First-principles data

At the SCAN level, a neutral O-site vacancy in cubic NaLuPd₆O₈ (Pm3̄, cubic) (vs. pure elements, 32 atoms/cell) (remark: doubtful: it includes the strain energy of another functional's geometry) shows a formation enthalpy of 3.45 eV. According to HSE06 hybrid DFT, the (001) surface of LaGa3 (C2/m) (13.9 Å film) has a WF of 3.91 eV. According to DFT-LDA, the (110) monoclinic Ba₅Ga₂Bi₅ surface (C2/m, monoclinic) (13.4 Å thick film) has a WF of 2.77 eV. According to r2SCAN meta-GGA, tetragonal Ti₂WRu (P4/mmm, tetragonal) has a density of states N(E) averaged over approximately EF ± 0.4 eV of 0.788 states/eV per atom. At the r2SCAN meta-GGA level, Cu at the Ag position in tetragonal AgGa₆Sn (P4/mmm, tetragonal) (1/4 substitution) shows a density of states N(E) averaged over approximately EF ± 0.4 eV of 0.348 states/eV per atom. At the HSE06 hybrid DFT level, a neutral Cu-site vacancy (site 4 of 4) in triclinic Pt₃Cu₇ (P1̄, triclinic) (30-atom simulation cell, Pt-rich chemical potentials) (remark: doubtful: it includes the strain energy of another functional's geometry) shows a formation enthalpy of 1.18 eV. At the GGA-PBEsol level, tetragonal Hf₄ZnGa (P4/mcc, tetragonal) shows a density of states N(E) averaged over approximately EF ± 0.4 eV of 1.054 states/eV per atom, a GH of 47.46 GPa, a Hill Young's modulus EH of 126.0 GPa, an elastic stiffness coefficient c11 of 184.2 GPa, an elastic stiffness coefficient c12 of 78.63 GPa and an elastic stiffness coefficient c13 of 104.3 GPa. At the HSE06 hybrid DFT level, K at the Rb position in monoclinic RbGaCr₂O₈ (C2/m, monoclinic) (1/4 substitution) (remark: doubtful: it includes the strain energy of another functional's geometry) shows a substitutional energy of 0.08 eV. At the HSE06 hybrid DFT level, a neutral Hf-on-Zr antisite (site 2 of 3) in HfZr3NbN5 (I4mm) (50-atom cell, from the pure elements) (remark: doubtful: it includes the strain energy of another functional's geometry) shows a formation enthalpy of 0.11 eV. According to TM, a neutral native O interstitial in tetragonal SrTeO₄ (I4₁/a, tetragonal) (vs. pure elements, 24 atoms/cell) (remark: doubtful: it includes the strain energy of another functional's geometry) has a formation enthalpy of 1.30 eV. According to rev-vdW-DF2, a neutral S vacancy in Hf3SSe3Te2 (P3m1) (36-atom cell) has a density of states N(E) averaged over approximately EF ± 0.4 eV of 0.318 states/eV per atom. At the PET-OMAD-S (machine-learned potential) level, Li at the Mo position (site 1 of 2) in δ3-MoN (1/16 substitution) shows a substitutional energy of -0.41 eV. According to r2SCAN meta-GGA, tetragonal CoPt₃Ni₄ (P4/mmm, tetragonal) has a density of states N(E) averaged over approximately EF ± 0.4 eV of 1.068 states/eV per atom, a spin polarization P close to the Fermi level of -63.87 % and a maximum local spin moment of 2.077 Bohr magnetons. At the HSE06 hybrid DFT level, Sb at the Hf position in 1T-HfTe₂ (1/9 substitution) (remark: doubtful) shows a density of states N(E) averaged over approximately EF ± 0.4 eV of 0.215 states/eV per atom. Measurements on USi2 (phase not stated) find a work function of 3 eV (thermionic emission). According to BEEF-vdW, the (100) tetragonal USi₂ surface (I4₁/amd, tetragonal) (3.8 Å thick film) has a WF of 3.70 eV. At the r2SCAN meta-GGA level, a neutral O vacancy (next to 1 Mn, 3 Na and 2 Sn) in Na2MnSnO4 (P2/m) (32-atom cell, from the pure elements) shows a formation enthalpy of 5.11 eV.